Simulation summary

Compound, Space group, Method, Remark, Energy relative to the composition-weighted average of Li₂MnBr₂Cl₂ and Na₂MnBr₂Cl₂ in their Pmm2 forms [meV per atom]
Na3LiMn2Br4Cl4, Pm, SCAN, doubtful: it includes the strain energy of another functional's geometry, 3.282